GGA-PBE predicts that h-scandium nitride (space group P6_3/mmc) has a Hill shear modulus of 69.77 GPa, a Young's modulus (Voigt–Reuss–Hill average) of 182.9 GPa, a Hill-averaged Poisson ratio of 0.310, a longitudinal sound speed in the polycrystalline material of 8.394 km/s and a transverse wave speed cT in a polycrystalline solid of 4.400 km/s.